First-principles data

wurtzite GaN in P6_3mc, hexagonal, nearest-neighbor N_i–Mn_Ga pair, charge -1, spin 2, about Cs symmetry, nucleus: Ga with 4 N at 1.85 to 1.94 Å, 3.36 Å from the atom with the most spin, mean of 2 alike | r2SCAN on HSE06 geometries (remark: the isotropic part lacks core polarization; in a test radical the isotropic part was over 25% off the all-electron value) | isotropic hf interaction constant a of ⁶⁹Ga 18.8 MHz | ⁶⁹Ga anisotropic hyperfine parameter b (A∥ = a + 2b) 1.04 MHz
β-Ga2O3 in C2/m, F on O's site next to Li on Ga's site, charge 0, spin 1/2, on the Ga site with 4 O at a mean 1.84 Å and the O site with 3 Ga at a mean 1.91 Å, about C1 symmetry, nucleus: Ga with 4 O at 1.82 to 1.89 Å, 1.89 Å from the atom with the most spin | DD-PBE0 on HSE06 geometries (remark: the isotropic part lacks core polarization) | isotropic hf interaction constant a of ⁶⁹Ga -80.9 MHz | ⁶⁹Ga anisotropic hyperfine parameter b (A∥ = a + 2b) 1.37 MHz